When a surface Ru atom (bonded to 3 H and 9 Ru, and to O of the adsorbate; 0.1 Å above the adsorbate-free surface's top heavy atom; one of 2 alike) beside intact adsorbed RuO4 on Ru(0001) surface with a monolayer of hydrogen adsorbed at fcc hollow sites (at a coverage of 0.99/nm²) is calculated with RPBE ΔSCF on r²SCAN+rVV10 geometries (remark: its lab check passed, but had no case like this; at best metastable, as a reacted form is lower), the BE(Ru 3d5/2) relative to the Fermi edge with single-line experimental calibration is 279.98 eV and the Ru 3d5/2 chemical shift referenced to the substrate's own Ru 3d5/2 line is -0.02 eV.

We ran ωB97M-V//ωB97X-D3(BJ) on the gas-phase dissociation InCl3(py)⁺ → InCl3⁺ + pyridine (py: pyridine) (remark: not checked against measurements) and found that its dissociation energy D_0 is 2.72 eV.